Computed values

| formula | symmetry | system | method | remark | result |
|---|---|---|---|---|---|
| gas-phase dissociation Se(NH2)(NEt2) → Se(NH2) + NEt2 | - | - | CCSD(T)//ωB97X-D3(BJ) | not checked against measurements | ΔE_diss(0 K) 2.01 eV |
| wurtzite gallium nitride | P6₃mc | N vacancy paired with a Fe-for-Ga substitution, μ_tot(q = 0) = 4 μB, μ_tot(q = -1) = 3 μB | r2SCAN + one-dimensional multiphonon theory with HSE06 coupling | from an extrapolated curve; other routes probably dominate; such values missed their lab check badly, and real capture can be far faster | direct nonradiative multiphonon hole capture cross section at T = 300 K, initial charge state -1 2.3e-18 cm² |
| cubic aluminum | Fm-3m | random distribution of As on the Al sublattice, c = 12.0/100 per lattice site, no phonons, direction-averaged | PBEsol + Kubo-Greenwood | - | electrical resistivity in the T → 0 limit 18.3 micro-ohm cm; ρ_res/c (c = defect concentration) 1.5 μΩ cm per % of sites |
| Pt on W's site in amorphous W4N | - | mean over sites | PBEsol on r2SCAN geometries | not checked against measurements; a learned potential made the glass | formation energy of the substitutional atom, bulk Pt and W references -0.34 eV |
| alpha-quartz GeO2 | P3121 | Mg on Ge's site, net spin 4 μB at charge +2 and 3 μB at charge +1, in a metastable form at charge +2 and +1 | DD-r2SCAN | the same atoms are lower as another defect; such values missed their lab check | Franck–Condon shift d_FC in charge state +2, from the geometry of charge state +1 1.33 eV; Huang–Rhys factor in charge state +2, starting from the geometry of charge state +1 42; effective phonon energy at charge +2, +2/+1 configuration coordinate 27 meV; Franck–Condon shift d_FC in charge state +1, from the geometry of charge state +2 1.38 eV; Huang–Rhys factor in charge state +1, starting from the geometry of charge state +2 37; effective phonon energy at charge +1, +2/+1 configuration coordinate 33 meV |
| TiO₂(101) (anatase, clean surface) | - | ordered monolayer of the carboxylic acid C7HF5O2 (R-COOH → RCOO* + H*, R = pentafluorophenyl, H* on a surface anion), surface density 3.45 molecules per nm², 2 in each cell | BEEF-vdW on rev-vdW-DF2 geometries | this kind of calculation missed its lab check; such changes were mostly too negative | Φ_coated − Φ_uncoated (step in E_vac at zero band bending) 0.10 eV |
| amorphous Ga2O3 | - | O atom (bonded to 3 Ga; 2.66 Å from the defect) at an O vacancy with one H 2.4 Å away (charge -1; as H on metal; the missing O was bonded to 4 Ga; the metals nearest to the vacant site are Ga at 1.2 Å, Ga at 1.5 Å, Ga at 3.2 Å, Ga at 3.4 Å and Ga at 3.4 Å) | HSE06 on r2SCAN geometries | such values missed their lab check; a learned potential made the glass; metals trap two of the electrons | ¹⁷O C_Q 6.34 MHz |
| third transition state in the aqueous cleavage of the Ge-N bond of GeF3-NHGe(OH)3 (a cluster model of the oxidised surface of a nitride of Ge) by H3PO4 | - | 3 further explicit waters, etchant at 1 mol/L, associative path; at this point: Ge-O forms | ωB97M-V/SMD//B3LYP-D4 | - | Wiberg bond index of the Ge–N bond to the leaving group 0.52; IAO net charge q(Ge) of the central atom 1.87 e; net atomic charge of the leaving N from IAO population analysis -0.89 e; Ge-O WBO (bond being formed) 0.04 |
| second transition state in the aqueous cleavage of the Si-O bond of SiF3-OZr(OH)3 (a cluster model of a silicate of Zr) by acid hydrolysis with H3O⁺ | - | 3 further explicit waters, etchant at 1 mol/L, associative path; at this point: H transfer | ωB97M-V/SMD//B3LYP-D4 | - | Wiberg bond index of the Si–O bond to the leaving group 0.69; IAO net charge q(Si) of the central atom 1.99 e; net atomic charge of the leaving O from IAO population analysis -0.94 e |
| bare amorphous Al2O3 | - | surface Al atom (bonded to 3 O, and to N of the adsorbate; 0.1 Å below the adsorbate-free surface's top heavy atom) beside intact adsorbed SiMe3(NMe2), coverage 0.90 per nm² | PBEsol ΔSCF on r2SCAN+rVV10 geometries | its lab check passed, but had no case like this; one small patch, and a learned potential made the glass; at best metastable, as a reacted form is lower | E_B(Al 2p3/2) − E_B(substrate Al 2p3/2) -0.91 eV |
| amorphous In-Ga-Zn oxide (In:Ga:Zn = 3:1:2) | - | In atom (neighbours O at 2.02, 2.10, 2.18 and 2.49 Å; H at 1.70 Å; nearest metal In at 3.19 Å; 1.7 Å from the defect) at an O vacancy with one H 2.3 Å away (charge -1; as H on metal; the missing O was bonded to 3 In and 1 Ga; the metals nearest to the vacant site are Ga at 1.8 Å, In at 2.1 Å, In at 2.3 Å, In at 2.7 Å and Zn at 3.0 Å) | r²SCAN | not checked against measurements; a learned potential made the glass; the structure isn't a minimum in HSE06; it may ionize in a larger cell; metals trap two of the electrons, and in HSE06 such forms are almost never as stable as charge +1; without the cell's charged background, about 0.2 eV higher per unit of positive charge; with the core hole its sign may differ | ΔE_B(In 1s, initial state) with respect to the pristine-film In average 0.14 eV; initial-state In 1s core-level binding energy shift relative to the same atom in the defect-free structure -0.18 eV |
| diffusion of S along the (10-13)[1-210] symmetric tilt GB in hcp Ru | - | - | r²SCAN | this method missed its lab check | activation energy for diffusion along [1-210] (including any defect formation energy) 2.09 eV; activation energy for diffusion along [30-3-2] (including any defect formation energy) 3.52 eV; activation energy in the easiest direction minus the bulk value -0.90 eV; activation energy in the easiest direction minus the bulk value, plus the segregation energy -2.28 eV |
| InGaAs₂ | - | Ga PKA, CuAu-ordered zinc-blende lattice, recoiling atom coordinated by 4 As, 144-atom supercell at 0 K, launched roughly 3° away from [001] (55° from the nearest bonded neighbour), 1.9 Å impact parameter on the As atom 4.6 Å ahead, one trajectory, recoil energy 14.3 eV | RPBE on r2SCAN geometries | not checked against measurements | E_stored (relaxed defect configuration) 4.25 eV |
| monoclinic hafnium oxide | P2₁/c | N interstitial defect paired with a Ti-for-Hf substitution, total spin moment of 0 μB in the -1 charge state and 1 μB in the -2 charge state, with a metastable structure in the -1 charge state | r²SCAN | one charge is never the lowest (negative U); this method missed its lab check | (1−/2−) level relative to the valence band maximum 3.56 eV; (1−/2−) level's depth below the conduction band minimum 1.03 eV |
| Pca2_1 Hf₀.₅Zr₀.₅O₂:(La,Ti) with 12.5% La and 6.25% Ti on the cation sublattice and 3.12% charge-compensating V_O on the O sublattice | - | fully relaxed, single Hf₁₃Zr₁₃La₄Ti₂O₆₂ SQS | PBEsol | not checked against measurements | orientationally averaged ε_∞ 5.29 |
| S at the site of a nitrogen dangling bond with three Ga neighbours, near the interface of Si₃N₄ grown on the polar faces of GaN | - | interface 2 (Si₃N₄ on N-polar GaN(000-1)), 1.0 Å into the GaN | HSE06 | one site in one model | total spin moment in charge state 0 0.00 Bohr magnetons; minimum bond length at the S atom (S–Ga bond), charge state 0 2.207 Å; atomic charge of S in the intrinsic atomic orbital basis, charge state 0 -0.12 e |